First-principles data

Q: What does r2SCAN+rVV10 give for Ba4RhS (C2/m)?
A: The average Bader volume of Ba is 47.3 Å3, the average Bader volume of Rh is 43.2 Å3 and the average Bader volume of S is 36.2 Å3.

Q: What does DFT-r2SCAN give for CsBiMgI6 (P312)?
A: The r2SCAN gap without SOC is 3.24 eV.

Q: What does DFT-r2SCAN give for VMnSi (P-62m)?
A: The NN Mn–Si separation is 2.32 Å and the NN V–Si separation is 2.53 Å.

Q: What does DFT-r2SCAN give for CaMn2As2 (P-3m1)?
A: The net magnetization is 0.00 μB per atom.

Q: What does r2SCAN+rVV10 give for Tl2Ca(CO3)2 (R-3m)?
A: The average QTAIM charge of Tl is 0.79 e, the average QTAIM charge of Ca is 1.66 e, the average QTAIM charge of C is 2.36 e and the average QTAIM charge of O is -1.33 e.

Task: estimate the DFT-HSE06 result for MgV2O2(BO3) (Pbam).
Answer: calculated minimum direct band gap 1.30 eV

Task: estimate the DFT-r2SCAN result for Fe4RhAl5 (Pmmm).
Answer: resistivity × MFP, worst axis 45.8 ×10⁻¹⁶ Ω m²

Q: What does r2SCAN+U give for Ag2NpO4 (C2/m)?
A: The maximum integrated spin magnetization within an atomic sphere is 0.95 μB.